DFT results

ZrO2 (P42/nmc) by G0W0@r²SCAN, with spin-orbit coupling where it matters, averaged at 300 K, over all directions → mean hole mass by G0W0 1.83 mₑ
SiC (Pnnm), start: r²SCAN, carriers: holes by G0W0@r²SCAN, with spin-orbit coupling where it matters, averaged at 300 K, over all directions → mean hole mass by G0W0 1.07 mₑ; vs lab value: SiC (4H, P63mc): hole mass 1 m_e (300 K)
Al₃Mg₆Bi₂SbTe₆ (P31m), start: r²SCAN, carriers: holes by G0W0@r²SCAN, with spin-orbit coupling where it matters, averaged at 300 K, over all directions → mean hole mass by G0W0 0.22 mₑ
ZnGaSbTe (R3m) by G0W0@r²SCAN, with spin-orbit coupling where it matters, averaged at 300 K, over all directions → mean hole mass by G0W0 0.28 mₑ
chalcopyrite ZnGeSb₂ by G0W0@r²SCAN, with spin-orbit coupling where it matters, averaged at 300 K, over all directions → mean hole mass by G0W0 0.29 mₑ
PbSrSeS (P4/mmm) by G0W0@r²SCAN, with spin-orbit coupling where it matters, averaged at 300 K, over all directions → mean hole mass by G0W0 0.13 mₑ
ScGeSe₃ (R3̄), start: r²SCAN, carriers: holes by G0W0@r²SCAN, with spin-orbit coupling where it matters, averaged at 300 K, over all directions → mean hole mass by G0W0 1.30 mₑ
SnZrSi₂Se₆ (Pc) by G0W0@r²SCAN, with spin-orbit coupling where it matters, averaged at 300 K, over all directions → mean hole mass by G0W0 0.92 mₑ
Ba₃Ti₃O₁₂B₂ (P6̄2m), start: r²SCAN, carriers: holes by G0W0@r²SCAN, with spin-orbit coupling where it matters, averaged at 300 K, over all directions → mean hole mass by G0W0 5.79 mₑ
weberite-type Ca₂Sb₂O₇, start: r²SCAN, carriers: holes by G0W0@r²SCAN, with spin-orbit coupling where it matters, averaged at 300 K, over all directions → mean hole mass by G0W0 2.37 mₑ
Ge3W4S11 (P-3), start: r²SCAN, carriers: holes by G0W0@r²SCAN, with spin-orbit coupling where it matters, averaged at 300 K, over all directions → mean hole mass by G0W0 0.82 mₑ
chalcopyrite CdGeP₂ by G0W0@r²SCAN, with spin-orbit coupling where it matters, averaged at 300 K, over all directions → mean hole mass by G0W0 0.33 mₑ
ordered RaZr₀.₅Ti₀.₅O₃ (Fm3̄m) by G0W0@r²SCAN, with spin-orbit coupling where it matters, averaged at 300 K, over all directions → mean hole mass by G0W0 1.13 mₑ
Zr₃GeO₈ (I4̄2m) by G0W0@r²SCAN, with spin-orbit coupling where it matters, averaged at 300 K, over all directions → mean hole mass by G0W0 2.67 mₑ
ZrRaO₃ (Pm3̄m) by G0W0@r²SCAN, with spin-orbit coupling where it matters, averaged at 300 K, over all directions → mean hole mass by G0W0 2.22 mₑ
Ra2ZrO4 (I4/mmm) by G0W0@r²SCAN, with spin-orbit coupling where it matters, averaged at 300 K, over all directions → mean hole mass by G0W0 1.47 mₑ
Zn₂SiO₄ phase III by G0W0@r²SCAN, with spin-orbit coupling where it matters, averaged at 300 K, over all directions → mean hole mass by G0W0 2.12 mₑ
ordered BaIn₂As₀.₂₅P₁.₇₅ (P3m1), start: r²SCAN, carriers: holes by G0W0@r²SCAN, with spin-orbit coupling where it matters, averaged at 300 K, over all directions → mean hole mass by G0W0 0.18 mₑ
SnGa₂Te (I4̄2d), start: r²SCAN, carriers: holes by G0W0@r²SCAN, with spin-orbit coupling where it matters, averaged at 300 K, over all directions → mean hole mass by G0W0 0.37 mₑ
AlCdMgBiTe₂ (R3m) by G0W0@r²SCAN, with spin-orbit coupling where it matters, averaged at 300 K, over all directions → mean hole mass by G0W0 0.16 mₑ